DFT results

We ran r2SCAN+rVV10 on an isolated slab with 8 metal-atom layers built from bulk P21/c Hf0.5Zr0.5O2 in the (-101) orientation (alternating planes of hafnium and zirconium, subjected to a biaxial strain of +1.5%, pristine surfaces) (remark: not checked against measurements) and found that its ECoN in cation layer 1 from the surface (mean of both sides) is 4.8, its ECoN in cation layer 2 from the surface (mean of both sides) is 6.7, its ECoN in cation layer 3 from the surface (mean of both sides) is 7.0 and its ECoN in cation layer 4 from the surface (mean of both sides) is 6.7.
We ran r2SCAN+rVV10 on a freestanding (100)-oriented film of rocksalt MgO (Fm-3m, 8 cation layers thick) (2 by 2 cell, each surface having taken up 2 NH3 for every 35 Å²) (remark: not checked against measurements) and found that its ECoN in cation layer 1 from the surface (mean of both sides) is 5.4, its ECoN in cation layer 2 from the surface (mean of both sides) is 6.0, its ECoN in cation layer 3 from the surface (mean of both sides) is 6.0 and its ECoN in cation layer 4 from the surface (mean of both sides) is 6.0.
When an isolated slab with 5 metal-atom layers built from bulk P21/c HfO2 in the (111) orientation (adsorbate-free (2 × 1) surface unit cell) is calculated with r2SCAN+rVV10 (remark: not checked against measurements), the ECoN in cation layer 1 from the surface (mean of both sides) is 5.6, the ECoN in cation layer 2 from the surface (mean of both sides) is 6.7 and the ECoN in cation layer 3 from the surface (mean of both sides) is 6.7.
We ran r2SCAN+rVV10 on a vacuum-separated ZrO2 (100) slab containing 8 cation planes and constructed from the tetragonal structure (space group P42/nmc) (top and bottom surfaces each with 3 HF added per 37 Å², Miller indices of the 3.6 × 3.6 × 5.2 Å cell) (remark: not checked against measurements; it may have no barrier to the lower form; sensitive to the arrangement of H; only metastable) and found that its CN_eff (cation layer 1 from the higher-E_vac side) is 5.7, its CN_eff (cation layer 2 from the higher-E_vac side) is 6.9, its CN_eff (cation layer 3 from the higher-E_vac side) is 6.9, its CN_eff (cation layer 4 from the higher-E_vac side) is 6.8, its CN_eff (cation layer 5 from the higher-E_vac side) is 6.4 and its CN_eff (cation layer 6 from the higher-E_vac side) is 6.4.